r2SCAN with HSE06 band edges gives Zr_{Lu} in Lu₅GaS₉ [P1̄] (Wyckoff 2i, x = 0.36, y = 0.16, z = 0.77, growth conditions giving the defect its lowest formation energy) (remark: further charges may be stable) an E_form (E_F at midgap) of -0.12 eV.